Computed values

| crystal | space group | case | method | result | experiment |
|---|---|---|---|---|---|
| KCaHgSb | P-43m, #215 | - | PET-OMat-S+D3(BJ) (machine-learned potential) | speed of sound (longitudinal, polycrystalline) 3.159 km s⁻¹; polycrystalline transverse sound velocity 1.948 km s⁻¹; elastic Debye temperature θD 205.7 K | - |
| ε-molybdenum(VI) oxide | - | +3% axial strain in the [100] direction | HSE06 hybrid DFT | calculated VBM–CBM gap 3.80 eV | unstrained MoO3 (α): band gap 3.0 eV (approximate, reported values vary from 2.7 to 3.2 eV) |